Q: What does r2SCAN+D4 give for Li2Ba2PSb in P-6m2?
A: The hole effective mass mh* harmonically averaged over directions is 0.330 mₑ.

Q: What does vdW-DF2 give for InGaSe2 in Pmm2?
A: The V/N is 31.1 Å³/atom.